DFT results

crystal; space group; system; lab value; method; result
Zr2Be2Tl; P4/mbm, tetragonal; spin-orbit: if heavy; -; Ziman's formula (on r2SCAN's electron-phonon coupling, with PBEsol's spin-orbit correction); r2SCAN phonon-limited temperature coefficient of resistivity α at room temperature with any correction for spin-orbit coupling 0.405 % per K
In2WO6; P42/mnm, tetragonal; -; -; HSE06; formation energy -1.82 eV/atom
AgTeO3; P21/m, monoclinic; -; -; r2SCAN, of the electrons alone, at long wavelengths; "birefringence 0.134; optical refractive index 2.241"
Y2ZrO5; Pnma, orthorhombic; -; -; HSEsol; "calculated smallest direct gap 4.65 eV; calculated density 6.34 g cm⁻³; decomposition energy ΔEd (compound minus competing phases) 23 meV/atom"
La2Zr2O7 pyrochlore; -; -; density = 5940 kg/m³; r2SCAN; "calculated density 6.01 g cm⁻³; decomposition energy ΔEd (compound minus competing phases) -56 meV/atom; atomization energy per atom 7.35 eV/atom"
TaBe2; Fd-3m, cubic; -; density = 9.577 g/cm³ (X-ray density); r2SCAN; "calculated density 9.59 g cm⁻³; atomization energy per atom 5.40 eV/atom; D(EF) 0.412 per eV per atom"
NaCaTa2O6; R32; -; -; r2SCAN; atomic volume 12.1 Å^3/atom
HfZr3O8; P-1; wavelength: 193, thickness: 1000, diameter: 30, bias: 2, gap: HSE06, bands: semilocal; -; a photodiode's simulation (drift-diffusion, with HSE06's gap and AMSET on r2SCAN's bands); "photodiode f_3dB 5.50 GHz; photodiode quantum efficiency (QE) at 193 nm 100 %; efficiency-bandwidth product 5.50 GHz; photocurrent density at saturation 1337.4 A/cm²"
Ca3Sn5; Cmcm; (110) surface; -; r2SCAN; surface energy per unit area 0.51 J/m^2
Ba2S3; I41md; -; -; HSEsol; calculated band gap Eg 2.53 eV
NaLaScSbO6; Pc; -; -; r2SCAN; atomic volume 12.6 Å^3/atom
PbHfS3; Pnma, orthorhombic; -; -; a fit to the RPA's screening (on r2SCAN's bands); screening parameter 1.29 Å⁻¹